NaLiTe [P4/nmm, no. 129] | LDA | bulk modulus 28 GPa
Ni2CuIn [P4/mmm, no. 123] | PBEsol | bulk modulus 166 GPa